V2Si4O11 in P1 by r²SCAN+U => density 2.93 g/cm³, energy above competing phases 22 meV/atom
Ba2CaSb2 in I-42d by r²SCAN+rVV10 => net magnetic moment 0.00 μB per atom
NiTcO3 in R-3, No. 148 by r²SCAN+U => density 6.51 g/cm³, energy above competing phases 28 meV/atom
SrSbO3 in R-3 by HSEsol => net magnetic moment 0.00 μB per atom
Fe17O25 in C2/m by r²SCAN+U => formation energy -1.63 eV per atom
AgCdAlTe3 in C2221, No. 20 by r2SCAN => shear modulus 16 GPa, Young's modulus 43 GPa
ScIn4S7 in C2/m, No. 12 by r²SCAN+rVV10 => volume 22.3 Å³ per atom
CsAl(CN2)2 in I-42d, No. 122 by r2SCAN => volume 21.9 Å³ per atom
CsTlCu2Ge2Se6 in P4cc, No. 103, temperature: 300 by Boltzmann equation in PET-MAD, on a structure that the potential relaxed and DFT didn't => mean lattice thermal conductivity at 300 K by the Boltzmann equation in a learned potential 0.33 W/(m K), lattice thermal conductivity in its best direction at 300 K by the Boltzmann equation in a learned potential 0.64 W/(m K), lattice thermal conductivity in its worst direction at 300 K by the Boltzmann equation in a learned potential 0.18 W/(m K), ratio of the best direction's lattice thermal conductivity to the worst's at 300 K by the Boltzmann equation in a learned potential 3.58, mean lattice thermal conductivity with one isotope of each element at 300 K by the Boltzmann equation in a learned potential 0.34 W/(m K), mean width of the phonons, as a share of their frequency, at 300 K by the Boltzmann equation in a learned potential 7.05 %
VCrB2 in Amm2 by r2SCAN => volume 8.6 Å³ per atom
Sc3TaB6 in Amm2, No. 38 by r2SCAN => highest vibration at Γ, without the longitudinal shift 785 cm⁻¹, lowest optical vibration 158 cm⁻¹, root-mean-square frequency of the vibrations 473 cm⁻¹
InAsF6 in R-3, No. 148 by r²SCAN+rVV10 => density 4.37 g/cm³, energy above competing phases 284 meV/atom, cohesive energy 3.63 eV/atom
Zr5ReOs4 in P4/m, No. 83 by phonons alone in r²SCAN, at 300 K => mean free path of electrons at 300 K in r2SCAN 50.5 nm
BC20BrF14 in P-1, No. 2 by r²SCAN+D4 => formation energy -0.69 eV per atom
Sr2AuSb in Fm-3m, No. 225 by r2SCAN (remark: with spin-orbit coupling) => energy above competing phases 33 meV/atom
K5CuO2(O2) in Cccm, No. 66 by r²SCAN+U => calculated least direct gap 1.62 eV
NaNbO2 in R3m, No. 160, temperature: 300 by Boltzmann equation in the hybrid HSE06 => mean lattice thermal conductivity in HSE06 at 300 K 28.2 W/(m K), lattice thermal conductivity in its worst direction at 300 K by the Boltzmann equation in HSE06 7.92 W/(m K), ratio of the best direction's lattice thermal conductivity to the worst's at 300 K by the Boltzmann equation in HSE06 4.85, mean width of the phonons, as a share of their frequency, at 300 K by the Boltzmann equation in HSE06 0.89 %, share of the lattice thermal conductivity that is tunnelling between modes at 300 K by the Boltzmann equation in HSE06 0.35 %
U2Re2C3 (31-1) surface in C2/m, No. 12 by r2SCAN => work function 3.11 eV
SrAuAl4 (110) surface in Cmcm, No. 63 by r2SCAN => surface energy 0.91 J/m²
Y6MgNi2 in Immm, No. 71 by r2SCAN => phonon-limited resistivity at 300 K along the best direction in r2SCAN 279.64 μΩ cm
Hg2AuPO4 (021) surface in Pbam, No. 55 by r2SCAN => surface energy 0.44 J/m²
HgV2O6 in C2/m, No. 12 by r²SCAN+U => formation energy -1.93 eV per atom
ScZr2N3 (001) surface in I4/mmm, No. 139 by r2SCAN => work function 1.87 eV
Ge2SeS in P21/m, No. 11 by TASK => calculated excess of the least direct gap over the band gap in TASK 0.00 eV